{"formula": "diamond cubic elemental silicon", "sg": "Fd-3m, no. 227", "case": "B–Si complex (B(Si)–Si(i)), in its lowest form at each charge", "xc": "HSE", "ε(−/+) − Ev [eV]": 0.88, "∂(ε(+1/-1) − E_VBM)/∂P [meV/GPa]": 13, "∂(E_CBM − ε(+1/-1))/∂P [meV/GPa]": -31}
{"formula": "bcc Mo Σ5 (210)[001] symmetrical tilt grain boundary with In impurity", "case": "one solute atom per 0.89 nm²", "xc": "GGA-PBEsol", "remark": "the same calculation in r2SCAN missed its lab check", "solute binding energy at the most stable site relative to a substitutional site in bulk Mo, negative if bound [eV]": -1.02}
{"formula": "YAuPb", "sg": "F-43m, no. 216", "case": "r2SCAN structure", "xc": "r²SCAN + spin-orbit coupling + Boltzmann transport with a constant relaxation time", "remark": "the same calculation in r2SCAN missed its lab check on Hall coefficients for a constant mean free path; its Fermi surface is small, so slight doping could change this greatly; it has a gap, or nearly one, in some functional, so may be no metal; the mean Hall coefficient's sign depends on the scattering that is assumed", "weak-field ordinary Hall coefficient at 295 K [×10⁻¹⁰ m³/C]": 69.3}
{"formula": "Cr(CO)6 (solid)", "case": "molecular crystal, space group Pnma, 4 formula units per primitive cell", "xc": "rev-vdW-DF2", "calculated density [g/cm3]": 1.871, "lattice constant along the shortest cell axis [Å]": 6.209, "second-longest unit-cell edge [Å]": 10.933, "maximum cell length [Å]": 11.510, "lowest optical phonon frequency at Γ [cm^-1]": 38}
{"formula": "Cu", "sg": "Fm-3m", "case": "Si-S pair (Si on Cu's site and S on Cu's site), 108-site supercell, 5.24 Å apart, on lattice sites 5.05 Å apart, sharing 1 host neighbour", "xc": "RPBE on rescaled r²SCAN geometries", "remark": "the same calculation in r2SCAN missed its lab check on indium's pairs in Cu and Ag", "binding energy (positive for attraction) [eV]": 0.001}
{"formula": "a regular Si-O bond near the interface of monoclinic HfO2(001) on amorphous SiO2", "case": "0.6 Å into the amorphous SiO2 from interface 1, total charge 0, reaction: Si-O + H2O → Si-OH + H-O", "xc": "r²SCAN", "remark": "one path at one site in one model; the bonds that change differ from those named; only H's modes are counted; not checked against measurements", "ZPE(TS) − ZPE(initial state), H isotope [eV]": -0.137, "ZPE correction to Ea,fwd with D in place of H [eV]": -0.097, "ΔE_ZPE,rev (H) [eV]": -0.119, "ZPVE correction to the reverse reaction barrier with D [eV]": -0.084, "zero-point energy of the products minus that of the reactants, with hydrogen [eV]": -0.018, "ΔE_ZPE (reaction, D) [eV]": -0.013}
{"formula": "an O vacancy in a stack of amorphous HfO2 between W(110) electrodes with 6.2 more O per nm²", "case": "1.5 Å from the electrode's outer plane at interface 1, at a site bonded to 1 Hf + 2 W, 8.8×10¹³ per cm²", "xc": "r²SCAN", "remark": "one site in one model; not checked against measurements", "formation energy with EF at the electrode Fermi level, relative to O2 molecules [eV]": 4.29, "energy change on transferring O from this site to an interstitial site within the gate metal (negative if favorable) [eV]": 4.36, "ΔE for O transfer from this site to the nearest interface (negative = exothermic) [eV]": 0.27}
{"formula": "wurtzite aluminium nitride", "case": "H interstitial (H(i)), charge +1, atom: N with 1 H at 1.01 Å and 3 Al at 1.90 Å, 1.0 Å from the defect", "xc": "PBEsol ΔSCF on r²SCAN geometries", "remark": "such values missed their lab check", "ΔBE(N 1s) vs. defect-free bulk [eV]": 1.47}
{"formula": "ruthenium interstitial in amorphous Nb2O5", "case": "charge +3, Fermi level at mid-gap, mean over cells' lowest sites", "xc": "DD-PBE0 on r²SCAN geometries", "remark": "not checked against measurements; a learned potential made the glass; the glass settled further in some cells", "insertion energy relative to an isolated Ru atom [eV]": -6.46}
{"formula": "amorphous Ta2O5 with 4.7 OH per 100 Å² of surface", "case": "reaction [C5H7O2]* + Ru(tmm)(CO)3 → [C5H7O2]Ru(tmm)(CO)2* + CO (Ru(tmm)(CO)3 = tricarbonyl(trimethylenemethane)ruthenium) at a full inhibitor layer of acetylacetone (enol) (bound by Hacac + OH* → C5H7O2* + H2O; 3.1 per nm²), 1.27 nm² cell", "xc": "ωB97M-V//r²SCAN+rVV10", "remark": "not checked against measurements; one patch of a glass that a learned potential made; the slab has a lower form", "reaction energy from the separated reactants to the adsorbed products [eV]": 0.83, "ΔE_rxn (separated reactants → separated products) [eV]": 0.84}
{"formula": "elementary step SiH3OCH(CH2N(CH3)2)(CH3)* → SiH3* + dmap* over Si-terminated NiSi2(111)", "case": "dmap: 1-dimethylamino-2-propoxide", "xc": "optB88-vdW//rev-vdW-DF2", "remark": "the same calculation in rev-vdW-DF2 missed its lab check; it probably has a faster way to split", "forward activation barrier from the adsorbed reactant [eV]": 0.57, "Ea,app (from the gas-phase reactant) [eV]": -0.46}
{"formula": "amorphous In-Ga-Zn-O (In:Ga:Zn = 2:1:1)", "case": "O atom (bonded to 2 In, 1 Ga and 1 Zn; to 1 In, 1 Ga and 1 Zn without the defect; 2.54 Å from the defect) at an O vacancy holding one H (charge -1; as H on metal; the missing O was bonded to 1 In, 1 Ga and 1 Zn; nearest metals In at 2.2 Å, In at 2.6 Å, Ga at 3.3 Å, Zn at 3.6 Å and Ga at 3.8 Å)", "xc": "LAK on r²SCAN geometries", "remark": "such values missed their lab check; a learned potential made the glass; it may ionize in a larger cell; metals trap two of the electrons, and in HSE06 such forms are almost never as stable as charge +1; includes a lasting rearrangement of the glass", "¹⁷O quadrupole coupling C_Q (eQV_zz/h) [MHz]": -3.26}